{"formula": "Y6TaNbO14", "sg": "#12", "case": "neutral vacancy on the O sublattice (site 1 of 5), 44-atom supercell", "xc": "PBEsol+DMFT", "largest local d moment surviving at long times in the paramagnet [Bohr magnetons]": 0.066, "largest unscreened (instantaneous) d-shell local moment [Bohr magnetons]": 1.399}
{"formula": "Ga2AlPAs2 (010) surface", "sg": "#44", "case": "t_film = 17.8 Å", "xc": "r2SCAN", "ionization energy [eV]": 5.4}
{"formula": "RbMgIrCl6", "sg": "#149", "xc": "PBEsol", "lowest zone-center optical phonon frequency (negative if imaginary) [cm⁻¹]": 54.86}
{"formula": "Ir4Rh4Ni", "sg": "I4/mmm", "case": "(110) surface, 11.3 Å film", "xc": "HSE12s", "calculated electronic band gap [eV]": 0.0}
{"formula": "TaNb6Mo2 (100) surface", "sg": "#12", "case": "t_film = 19.5 Å", "xc": "HSE06", "remark": "doubtful: it includes the strain energy of another functional's geometry", "E_surf [J m-2]": 3.0}
{"formula": "EuRh2Ge2 (100) surface", "sg": "#139", "case": "t_film = 6.2 Å", "xc": "HSE06", "calculated electronic band gap [eV]": 0.0}
{"formula": "Ta2Nb2Ru (110) surface", "sg": "#139", "case": "t_film = 6.8 Å", "xc": "HSE06", "DOS within ~0.2 eV of EF [states/eV per atom]": 0.682}
{"formula": "La2Pd3Si3", "sg": "#59", "case": "Pt substituting for Pd (site 1 of 3), substituted fraction x = 1/12", "xc": "BEEF-vdW", "remark": "doubtful: it includes the strain energy of another functional's geometry", "substitution energy E_sub [eV]": -0.4}
{"formula": "Zn2HfO4", "sg": "#74", "case": "neutral vacancy on the Hf sublattice, 28-atom supercell", "xc": "HSE06", "calculated max. energy gap near EF [eV]": 1.985, "calculated ε(lowest unoccupied) − ε(highest occupied) [eV]": 0.000, "net μ_spin per cell [Bohr magnetons]": 4, "highest spin moment of any atom [Bohr magnetons]": 0.751}
{"formula": "Tl2HfBr2I4", "sg": "C2/m", "xc": "HSE06", "unit-cell parameter a [angstrom]": 13.55, "lattice parameter b [angstrom]": 8.188, "c lattice constant [angstrom]": 8.151, "mass density [g/cm³]": 5.730, "mean nearest-neighbor separation [angstrom]": 2.914, "cell angle beta (conventional cell) [°]": 126.5}
{"formula": "HfTiFeIr", "sg": "#216", "case": "neutral vacancy on the Hf sublattice, 32-atom supercell", "xc": "PBEsol+DMFT", "largest local d moment surviving at long times in the paramagnet [Bohr magnetons]": 0.876, "largest unscreened (instantaneous) d-shell local moment [Bohr magnetons]": 1.861}
{"formula": "AgAl5", "sg": "#164", "xc": "PET-OMAD-S (machine-learned potential)", "heat of formation [eV/atom]": 0.0}
{"formula": "Y4AsP2Se", "sg": "#10", "case": "Te substituting for Se, substituted fraction x = 1/4", "xc": "PBEsol", "substitution energy E_sub [eV]": 1.2}
{"formula": "Ba2NF (10-10) surface", "sg": "#166", "case": "t_film = 5.7 Å", "xc": "LDA", "remark": "doubtful: it includes the strain energy of another functional's geometry", "E_surf [J m-2]": 0.9}
{"formula": "MgCu2O4", "sg": "Imma", "case": "neutral Mg-on-Cu antisite (6-fold site), 28-atom cell", "xc": "r2SCAN", "remark": "doubtful", "mean outward relaxation of the nearest neighbours around the defect [angstrom]": 0.097, "max. displacement of host atoms [angstrom]": 0.146}
{"formula": "Sc4PdNi2Zn", "sg": "#166", "xc": "r2SCAN", "DOS within ~0.4 eV of EF [states/eV per atom]": 0.680}
{"formula": "BaCaAg2TeSF2", "sg": "#44", "xc": "PBEsol", "average volume per atom [Å³ per atom]": 20}
{"formula": "CdHgTe2", "sg": "#152", "case": "In substituting for Hg, substituted fraction x = 1/9", "xc": "HSE06", "calculated max. energy gap near EF [eV]": 0.941, "calculated ε(lowest unoccupied) − ε(highest occupied) [eV]": 0.000}
{"formula": "Co2PdAl3", "sg": "P4/mmm", "case": "neutral Co vacancy, 24-atom cell, from the pure elements", "xc": "HSE06", "remark": "doubtful: it includes the strain energy of another functional's geometry", "E_form [eV]": 1.3}
{"formula": "Sn2S3Te", "sg": "#26", "case": "2D sheet, number of layers: 1", "xc": "PBEsol+D3(BJ)", "remark": "doubtful", "electron work function [eV]": 5.7}
{"formula": "Hf2ZrTiN4 (11-20) surface", "sg": "#166", "case": "t_film = 4.7 Å", "xc": "HSE06", "DOS within ~0.2 eV of EF [states/eV per atom]": 0.518}
{"formula": "Na2AgP", "sg": "#63", "case": "Hg substituting for Na, substituted fraction x = 1/16", "xc": "SOGGA", "remark": "doubtful: it includes the strain energy of another functional's geometry", "substitution energy E_sub [eV]": 1.2}
{"formula": "MnAsS4", "case": "Sn substituting for As in a sheet, substituted fraction x = 1/6", "xc": "HSE06", "DOS within ~0.4 eV of EF [states/eV per atom]": 0.148, "spin polarization ratio near the Fermi energy [%]": -0.53, "net μ_spin per cell [Bohr magnetons]": 14.19, "highest spin moment of any atom [Bohr magnetons]": 3.257}
{"formula": "ZrCo4Au", "sg": "#216", "case": "Pt substituting for Co, substituted fraction x = 1/16", "xc": "HLE17", "DOS within ~0.4 eV of EF [states/eV per atom]": 0.880, "spin polarization ratio near the Fermi energy [%]": -61.46, "net μ_spin per cell [Bohr magnetons]": 18.8, "highest spin moment of any atom [Bohr magnetons]": 1.574}